Simulation summary

alpha-silver gallate / r2SCAN / net magnetization: 0.00 Bohr magnetons per atom